{"compound": "V4N5", "space_group": "I4/m", "method": "PET-MAD-S 1.6 (machine-learned potential)", "E_f [eV atom⁻¹]": -1.16}
{"compound": "YPd8Ga4", "space_group": "C2/m", "system": "neutral Y-on-Ga antisite, 26-atom cell", "method": "GGA-PBEsol", "DOS near EF (about ±0.4 eV) [states/eV per atom]": 0.391}
{"compound": "rock-salt TaC", "space_group": "Fm-3m", "system": "Cd substituting for Ta, 1 in 27", "method": "r²SCAN", "lattice parameter a [Å]": 4.474, "average distance from the dopant site to its 6 nearest neighbors [Å]": 2.334, "relative change in mean atomic volume [%]": 0.775}
{"compound": "(100) Hf3Al2 surface", "space_group": "P42/mnm, tetragonal", "system": "11.2 Å thick film", "method": "PET-MAD-S 1.6 (machine-learned potential)", "specific surface energy [J/m²]": 2.19}
{"compound": "Hf2SiAsTe2", "space_group": "P-4m2, tetragonal", "system": "free-standing 2D crystal, 1-layer-thick film", "method": "r2SCAN+D3(BJ)", "DOS near EF (about ±0.2 eV) [states/eV per atom]": 0.206}
{"compound": "NiBF5", "space_group": "C2/c", "system": "Cl substituting for F (site 1 of 3), 1 in 20", "method": "HSE06", "remark": "not the ground state; doubtful: it includes the strain energy of another functional's geometry", "energy of substitution [eV]": 2.15}
{"compound": "PtNi3O6", "space_group": "R3, rhombohedral", "system": "neutral vacant nickel site (site 3 of 3), 40-atom host supercell", "method": "HSE06", "calculated max. energy gap near EF [eV]": 0.674, "calculated E_gap (HOMO-LUMO) [eV]": 0.418, "cell spin magnetic moment [Bohr magnetons]": 0.000, "highest spin magnetic moment among all atomic sites [Bohr magnetons]": 1.687}
{"compound": "NaCaCrH6", "space_group": "F-43m", "system": "neutral Ca vacancy, 36-atom cell", "method": "HSE06", "remark": "doubtful", "calculated max. energy gap near EF [eV]": 1.746}
{"compound": "chalcopyrite ZnSiP2", "space_group": "I-42d", "system": "Mg substituting for Si, 1 in 10", "method": "PET-OMat-S (machine-learned potential)", "energy of substitution [eV]": 1.21}
{"compound": "Fe13Sn3", "space_group": "Pm-3m, cubic", "method": "r²SCAN", "average volume per atom [Å³/atom]": 13.3}
{"compound": "Hf2IrPd", "system": "(001)-cut slab, thickness: approx. 9 Å, indexing: ordered cell, substitution: Co for outermost Ir", "method": "HSE06", "calculated electronic band gap [eV]": 0.00}
{"compound": "CsRbOsO4", "space_group": "I-4", "system": "Ca substituting for Rb, 1 in 4", "method": "LDA", "cell spin magnetic moment [Bohr magnetons]": 0.914, "highest spin magnetic moment among all atomic sites [Bohr magnetons]": 0.128}
{"compound": "In3GaTe2Se2", "space_group": "P3m1", "system": "neutral Se vacancy (site 1 of 4), 48-atom cell, from the pure elements", "method": "rVV10", "E_form [eV]": 2.27}
{"compound": "TiCoNi4Al4", "space_group": "Cm, monoclinic", "method": "GGA-PBEsol", "wavenumber of the lowest-lying optical phonon at the Brillouin zone centre (negative if imaginary) [cm-1]": 124.5}
{"compound": "(010) MgHg2SSe2 surface", "space_group": "Cmc21, orthorhombic", "system": "7.3 Å thick film", "method": "HSE06", "CBM depth below vacuum [eV]": 4.21}
{"compound": "K2NbCl6", "space_group": "P4/mnc", "system": "neutral Nb vacancy, 36-atom cell, from the pure elements", "method": "GGA-PBEsol", "E_form [eV]": 5.25}
{"compound": "(001) La3Ni3Ge2 surface", "space_group": "Cmcm, orthorhombic", "system": "7.9 Å thick film", "method": "r2SCAN+rVV10", "specific surface energy [J/m²]": 1.35}
{"compound": "Mn2ZnC", "space_group": "P63/mmc", "system": "neutral Mn vacancy, 32-atom cell", "method": "r2SCAN+rVV10", "DOS near EF (about ±0.4 eV) [states/eV per atom]": 0.398, "spin polarization near the Fermi level [%]": -31.26, "cell spin magnetic moment [Bohr magnetons]": 35.15, "highest spin magnetic moment among all atomic sites [Bohr magnetons]": 2.615}
{"compound": "Mn4ZnGaC2", "space_group": "P-6m2, hexagonal", "method": "GGA-PBEsol", "B0 [GPa]": 181}
{"compound": "AlZn7S5Te3", "space_group": "P1, triclinic", "system": "middle dopant–dopant configuration", "method": "HSE06", "calculated max. energy gap near EF [eV]": 1.329, "calculated E_gap (HOMO-LUMO) [eV]": 0.000}
{"compound": "(11-20) LiBeAs surface", "space_group": "P63mc, hexagonal", "system": "3.8 Å thick film", "method": "r²SCAN", "ionization energy [eV]": 3.94}
{"compound": "Ir3Rh2", "space_group": "I4/mmm", "system": "(110) surface, 7.6 Å film", "method": "HSE06", "calculated electronic band gap [eV]": 0.00}
{"compound": "SrTiVO5", "space_group": "C2/c, monoclinic", "system": "neutral vacant oxygen site (site 3 of 3), 32-atom host supercell", "method": "GGA-PBEsol", "remark": "doubtful: differences from other cells or methods may come from unequal k-meshes, smearings or other settings", "highest spin magnetic moment among all atomic sites [Bohr magnetons]": 1.375}
{"compound": "PtAuSn4", "space_group": "P4/mmm", "system": "(101) surface, 15.2 Å film", "method": "r²SCAN", "remark": "doubtful", "DOS near EF (about ±0.2 eV) [states/eV per atom]": 0.422}
{"compound": "Ca2Cu7Al3", "space_group": "P2/m, monoclinic", "system": "mercury-for-aluminum substitution (next to 2 Al and 6 Cu), 1 out of 6", "method": "vdW-DF2", "remark": "doubtful: it includes the strain energy of another functional's geometry", "energy of substitution [eV]": 1.26}
{"compound": "(110) Cs2SrZn2Se4 surface", "space_group": "C2/m, monoclinic", "system": "12.2 Å thick film", "method": "HSE06", "⟨dNN⟩ [Å]": 2.731, "distance between the top and bottom atomic planes of the slab [Å]": 12.20, "smallest interatomic separation [Å]": 2.303}
{"compound": "ZrNiSi2", "space_group": "Cmcm, orthorhombic", "system": "copper-for-nickel substitution, 1 out of 8", "method": "GGA-PBEsol", "remark": "doubtful: it relaxed to a cell whose proportions differ from the given one's by over 8%", "energy of substitution [eV]": 1.41}
{"compound": "(10-10) Hf6GaSb2 surface", "space_group": "P-62m, hexagonal", "system": "6.5 Å thick film", "method": "HSE06", "DOS near EF (about ±0.2 eV) [states/eV per atom]": 0.576}
{"compound": "BeZn3Te2S2", "space_group": "Cmm2", "method": "HSE06", "E_f [eV atom⁻¹]": -0.70}
{"compound": "(110) V3SiC surface", "space_group": "Cmcm, orthorhombic", "system": "11.5 Å thick film", "method": "vdW-DF2", "remark": "doubtful: it includes the strain energy of another functional's geometry", "specific surface energy [J/m²]": 2.35}
{"compound": "FeCoTe4", "space_group": "P2/m, monoclinic", "method": "rVV10", "E_f [eV atom⁻¹]": -0.08}
{"compound": "LaCoC", "space_group": "P42/mmc, tetragonal", "system": "gadolinium-for-lanthanum substitution, 1 out of 8", "method": "PBEsol+SOC", "DOS near EF (about ±0.4 eV) [states/eV per atom]": 0.717, "cell spin magnetic moment [Bohr magnetons]": 7.011, "highest spin magnetic moment among all atomic sites [Bohr magnetons]": 6.747, "largest magnitude of the atomic orbital moment μL [Bohr magnetons]": 0.026}